Relaxed structures from a DFT study of the reaction Ta(CH3)3Cl2* → Ta(CH3)2Cl2* + CH3* on Si-terminated TaSi2(10-12) precovered with 13.8 H per nm²

They can include metastable forms and reference structures, such as a clean host or a free molecule. Learned potentials proposed many of the starting structures, and made any amorphous part.

A slab (H21Si60Ta27), relaxed in rev-vdW-DF2 with the first 45 atoms held:
108
Lattice="14.3049 0 0 -4.6427 10.6756 0 0 0 27.5" pbc="T T F"
Si 10.787 1.638 6
Si 6.519 2.264 6.038
Si -0.298 5.197 6
Si 9.74 5.822 6.038
Si 2.923 8.755 6
Si -1.344 9.381 6.038
Si 13.721 0.529 6.488
Si 2.636 4.087 6.488
Si 5.857 7.646 6.488
Ta 8.317 0.564 6.88
Si 4.068 1.101 6.86
Ta 11.538 4.123 6.88
Si 7.289 4.66 6.86
Ta 0.454 7.681 6.88
Si 10.509 8.218 6.86
Ta 0.257 3.004 7.31
Ta 3.478 6.563 7.31
Ta 6.698 10.121 7.31
Ta 1.67 0.107 7.74
Ta 4.891 3.665 7.74
Ta 8.112 7.224 7.74
Si 9.069 3.049 7.759
Si -2.015 6.607 7.759
Si 1.205 10.166 7.759
Si 12.182 1.921 8.132
Si 1.098 5.48 8.132
Si 4.319 9.038 8.132
Si 6.761 2.045 8.581
Si 2.493 2.671 8.62
Si 9.981 5.604 8.581
Si 5.714 6.229 8.62
Si -1.103 9.162 8.581
Si 8.935 9.788 8.62
Si 9.695 0.936 9.069
Si -1.389 4.494 9.069
Si 1.831 8.053 9.069
Si 0.042 1.508 9.442
Si 3.263 5.067 9.442
Si 6.483 8.625 9.442
Ta 4.291 0.971 9.461
Ta 7.512 4.53 9.461
Ta 10.733 8.088 9.461
Ta 10.536 3.411 9.891
Ta -0.548 6.97 9.891
Ta 2.672 10.528 9.891
Ta 11.948 0.504 10.301
Si 5.044 3.487 10.326
Ta 0.875 4.068 10.31
Si 8.254 6.994 10.33
Ta 4.084 7.638 10.296
Si -2.815 10.612 10.321
Si 8.189 2.288 10.707
Si 11.403 5.835 10.664
Si 0.317 9.405 10.675
Si 12.777 3.063 11.151
Si 1.707 6.635 11.156
Si 9.21 9.613 11.215
Si 4.932 10.165 11.155
Si 5.923 6.05 11.317
Si 2.713 2.498 11.478
Si 8.953 4.886 11.619
Si 5.673 1.363 11.675
Si -2.201 8.464 11.658
Ta 0.259 1.422 12.048
Ta 3.487 5.007 12.047
Ta 6.796 8.517 12.017
Si 10.353 1.907 12.086
Si -0.707 5.431 12.09
Si 2.552 8.973 12.095
Ta 3.394 0.147 12.432
Ta 6.628 3.754 12.379
Ta 9.713 7.347 12.504
Ta 11.203 4.412 12.837
Si 12.09 0.417 12.928
Ta 7.941 0.844 12.875
Si 4.35 7.502 12.938
Ta 0.069 7.961 12.869
Si 1.009 3.931 12.96
H 8.277 8.414 13.312
Si 4.339 3.003 13.44
Si 7.285 6.14 13.426
Si -3.72 10.014 13.408
Si -2.28 6.739 13.489
Si 1.006 10.289 13.489
H 0.758 1.095 13.774
Si 13.035 2.779 13.803
H 3.841 4.64 13.811
Si 1.8 6.176 13.789
Si 5.178 9.848 13.771
H 8.875 6.349 13.927
H -2.15 10.181 13.979
H 4.305 0.506 14.085
Si 8.468 3.242 14.105
H 5.915 3.533 14.087
H 10.678 7.576 14.152
H 9.995 3.799 14.252
H 6.714 0.397 14.449
H 8.853 1.603 14.369
H 11.826 5.346 14.441
H -1.192 7.514 14.419
H 0.875 8.848 14.404
H 3.903 2.648 14.825
H 6.738 6.494 14.781
H -4.206 9.799 14.809
H 2.14 5.965 15.246
H 5.509 9.564 15.217
H -0.961 2.481 15.252
H 8.267 3.493 15.575
